First-principles data

Within PBEsol on HSE06 geometries, the gold-lithium pair (Au_Si–Li_i) in diamond cubic silicon (charge 0, spin 1, about C3v symmetry, nucleus: Au with 4 Si at 2.36 to 2.45 Å and 1 Li at 2.48 Å, part of the defect and with the most spin) (remark: transition-metal guests' couplings missed their lab check; the ground state is unsure; the orbital term is left out, and may be large) is found to have an A_iso(¹⁹⁷Au) of -11.5 MHz and a ¹⁹⁷Au anisotropic hyperfine coupling b (A∥ = a + 2b) of -6.62 MHz.
gaseous SnH2(OMe2) (name: (dimethyl ether)dihydridotin) was studied in binary-encounter-Bethe (BEB) theory on G0W0 levels//ωB97X-D3(BJ) (remark: not checked against measurements), where its electron ionization (EI) cross-section peak energy equals 64 eV.
Within collision theory for hard spheres 5 Å across, the gas-phase insertion reaction of SiHCl with ZrCl4 giving Zr(SiHCl2)Cl3 (remark: not checked against measurements; no saddle was found, and the real rate may be far lower; may be far slower at low pressure) is found to have a log10 of an upper limit on the rate constant (cm³ molecule⁻¹ s⁻¹) at 100 °C in the high-pressure limit of -9.5, a log10 of an upper limit on the rate constant (cm³ molecule⁻¹ s⁻¹) at 200 °C in the high-pressure limit of -9.5, a log10 of an upper limit on the rate constant (cm³ molecule⁻¹ s⁻¹) at 300 °C in the high-pressure limit of -9.4 and a log10 of an upper limit on the rate constant (cm³ molecule⁻¹ s⁻¹) at 400 °C in the high-pressure limit of -9.4.
Within PBE0-D3(BJ) on r2SCAN+rVV10 geometries, the reaction Si-Si + H2 → Si-H + H-Si of one molecule with one Si-Si bond in amorphous SiOₓ with x = 1.75 (modelled as Si40O70) (at one 2.33 Å bond picked for a low transition state and as typical, with the attacked Si bonded to 3 O and 1 Si, and the leaving Si to 2 O and 2 Si at angles of 103°, 113° and 114° to the bond) (remark: the same calculation in r2SCAN+rVV10 missed its lab check on reaction energies; the glass is a bond-switching model) is found to have an overall reaction energy from the free gas molecule and guest-free glass to the product (negative if downhill) of 0.43 eV.
an intermediate of the gas-phase ligand exchange Pt(CH2CHCH2)2 + BH3 → PtH(CH2CHCH2) + BH2CH2CHCH2 (singlet, with both the old and the new bonds) was studied in PBE0-D3(BJ)//ωB97X-D3(BJ) (remark: not checked against measurements), where its ΔH(298 K) relative to separated reactants equals -122.9 kJ/mol.
Within PBE0-D3(BJ)//ωB97X-D3(BJ), the gas-phase ion-pair formation e⁻ + ScCl3(PMe3) → ScCl3⁻ + PMe3⁺ + e⁻ (remark: not checked against measurements) is found to have a thermodynamic threshold (T = 0 K) of 7.38 eV.
Within PBEsol, the band of the Mo-F stretch of F bonded to Mo (mixed with the Al-O stretch of OH bonded to two Al; the lower in wavenumber of 2 such; one mode per cell) at the reacting site before the step O-H* + O-MoF5* → (O)2MoF4* + HF (earlier: MoF6 binds at O-H and loses F as HF) on OH-terminated α-Al2O3(0001) with 15.3 bridging OH nm⁻² (1.4 nm² per periodic cell) (remark: not checked against measurements; less sure, as it couples to atoms that were held; rough, from few k-points) is found to have an infrared intensity per cell, sum of the two in-plane polarizations of 58 km/mol.
the aqueous cleavage of the Si-O bond of Si(C6H5)(OH)2-OSiH3 (a cluster model of a low-k film or a silane's monolayer) by HF2⁻ (3 further explicit waters, etchant at 1 mol/L, associative path) was studied in r2SCAN-D4/SMD//B3LYP-D4 (remark: this method missed its lab check), where its Gibbs free energy barrier at 25 °C (largest rise from the reactants or any preceding minimum) equals 39.8 kJ/mol and its per-bond log10 TST rate (rate in s⁻¹) for 1 M etchant at T = 25 °C equals 5.8.
Within LAK with a full core hole on r2SCAN geometries, an O atom (neighbours Zn at 1.90 Å (which has 4 O), Zn at 1.92 Å (4 O), Zn at 2.00 Å (3 O), Zn at 2.00 Å (4 O); 2.61 Å from the defect) at an O vacancy (charge 0; the missing O was bonded to 4 Zn; nearest metals Zn at 1.6 Å, Zn at 1.7 Å, Zn at 1.8 Å, Zn at 2.5 Å and In at 3.0 Å) in amorphous In-Zn mixed oxide with a molar In-to-Zn ratio of 1:5 (remark: such values missed their lab check; a learned potential made the glass; it may ionize in a larger cell) is found to have an oxygen K-edge absorption threshold shift ΔE relative to the same atom in the absence of the defect of 0.02 eV and a defect-induced shift of the same atom's O K-edge absorption centroid of -0.18 eV.
Within rev-vdW-DF2, pyridine adsorbed on Pt(111), with a quarter layer of O in fcc hollows (2×2) (not dissociated, surface concentration 0.94E14 cm-2) (remark: at best metastable, as a reacted form is lower in r2SCAN+rVV10) is found to have a min. d(N–Pt), adsorbate N to surface Pt of 2.13 angstrom.
a Si vacancy near the interface of SiO2 on Si(001) (model 3) (3.4 Å into the Si from interface 1, at a site bonded to 4 Si) was studied in HSE06 (remark: one site in one model; one charge is only metastable; includes a wider rearrangement of the stack; this method missed its lab check), where its vertical charge transition level above the Si VBM (charge -1 → -2) equals 1.44 eV, its lattice relaxation energy following the vertical -1 → -2 transition equals 0.14 eV, its vertical charge transition level above the Si VBM (charge -2 → -1) equals 1.08 eV, its lattice relaxation energy following the vertical -2 → -1 transition equals 0.22 eV and its total mass-weighted displacement, -1/-2 equals 2.9 amu^½ Å.
ZrO2 with the antipolar Pbca structure (coherent with the (011) plane of the polar phase at 0% biaxial strain, in its own most stable orientation) was studied in LDA (remark: not checked against measurements), where its short lattice constant of the pseudocubic cell equals 4.990 angstrom, its bpc (apc ≤ bpc ≤ cpc) equals 5.034 angstrom and its longest pseudocubic lattice constant equals 5.213 angstrom.